First-principles data

compound & case & theory & remark & result \\
\hline
amorphous SiO$_2$ with a surface OH concentration of 4.1 × 10¹⁴ cm⁻² & etch step (*O)2SiF(OH) + HCl(g) → (*O)2SiClF + H2O(g) (HCl replacing OH), at a site where one Si atom starts bonded to F at 1.59, O at 1.59, O at 1.61, O at 1.63 Å, 1.45 nm² cell & r2SCAN+rVV10 & one patch of a glass that a learned potential made; one site of one small amorphous model; the reference surface relaxed to a lower form; the surface is metastable, as it has a lower form & length of the new Si-Cl bond in the product 2.02 Å \\
Si(100)-(2×1), with one Cl on each dimer atom & etch step (*Si)2SiCl2 + Cl2(g) → (*Si)SiCl3 + *SiCl (Cl2 breaking the Si-Si back bond; once the site has reacted with 1 Cl2), 1.18 nm² cell & r2SCAN+rVV10 & includes the strain of a crowded layer & length of the new Si-Cl bond in the product (shorter of two) 2.07 Å; length of the new Si-Cl bond in the product (longer of two) 2.11 Å \\